Calculated properties

| Formula | Space group | Functional | Result | lab value |
|---|---|---|---|---|
| LiLa2CuO2Se2 | P-4m2 | r²SCAN | density 6.06 g/cm³; energy above competing phases -8 meV/atom; cohesive energy 5.47 eV/atom | - |
| Zn2SF2 | P4_2/nmc | r2SCAN+rVV10 | density 4.70 g/cm³; energy above competing phases 69 meV/atom; cohesive energy 3.54 eV/atom | - |
| L21 Ru2HfSn | - | r²SCAN | density 12.63 g/cm³; energy above competing phases -153 meV/atom; cohesive energy 6.24 eV/atom | - |
| CuTa2O6 | P4_2/mnm | r2SCAN+U+rVV10 | density 8.52 g/cm³; energy above competing phases 29 meV/atom | - |
| Zn5Ni24CrO30 | C2/m | r2SCAN+U | density 6.76 g/cm³ | - |
| HfSn3O8 | P2/c | r²SCAN | density 7.66 g/cm³; energy above competing phases 22 meV/atom; cohesive energy 5.57 eV/atom | - |
| Sr2Pd2Zn | Immm | r²SCAN | density 6.27 g/cm³; cohesive energy 3.26 eV/atom; states at Fermi level 0.465 per eV per atom | - |
| Ti19Ge2S36 | P-3m1 | r²SCAN | density 3.27 g/cm³; energy above competing phases 20 meV/atom; cohesive energy 5.01 eV/atom; states at Fermi level 0.44 per eV per atom | - |
| Sn4Se3S | R-3m | r2SCAN+rVV10 | density 5.50 g/cm³; energy above competing phases 69 meV/atom; cohesive energy 3.55 eV/atom | - |
| HfZr2TiSi6Se2 | Pmma | r²SCAN | density 5.98 g/cm³; energy above competing phases 7 meV/atom; cohesive energy 5.50 eV/atom; states at Fermi level 0.16 per eV per atom | - |
| Ga2GeS2 | P-3m1 | r2SCAN+D4 | density 4.18 g/cm³; energy above competing phases 42 meV/atom | - |
| GeSi2O6 | Pnma | r²SCAN | density 4.87 g/cm³; energy above competing phases 147 meV/atom; cohesive energy 5.80 eV/atom | - |
| Cu23O12 | P222 | r²SCAN | density 6.27 g/cm³; energy above competing phases 49 meV/atom; cohesive energy 4.01 eV/atom; states at Fermi level 0.20 per eV per atom | - |
| Fe2TeO6 | P321 | r2SCAN+rVV10 | density 5.82 g/cm³; cohesive energy 4.75 eV/atom | - |
| Ta2AuB | Cmcm | r²SCAN | density 16.49 g/cm³; energy above competing phases 75 meV/atom; cohesive energy 6.82 eV/atom; states at Fermi level 0.48 per eV per atom | - |
| CoS | R3m | r²SCAN | density 5.74 g/cm³; energy above competing phases 142 meV/atom; cohesive energy 4.21 eV/atom; states at Fermi level 0.36 per eV per atom | CoS (P63/mmc): cohesive energy 805 kJ/mol (heats of formation); CoS (phase not stated): density 5.45 g/cm³ (described as amorphous powder) |